crystal  symmetry  system  theory  result
CuYLaS4  I4mm  at a pressure of 5 GPa  PBEsol  V/N 18.8 Å3/atom
InSe  R3m  -  PBE+D3(BJ)  wavenumber of the lowest-lying optical phonon at the Brillouin zone centre (negative if imaginary) 38.82 1/cm